Calculated properties

[r²SCAN+SOC] FeRhCoSi [F-43m], -2% [001] uniaxial strain: density of states within about 0.2 eV of the Fermi level = 0.656 states/eV per atom, largest spin moment on one atom = 3.207 μB, largest orbital moment on one atom, in size = 0.061 μB
[HSE06] SrYB2O6 [R-3] (remark: doubtful: the average over energy may be far from the value at the Fermi level itself, and can even change the other way): density of states within about 0.2 eV of the Fermi level = 0.630 states/eV per atom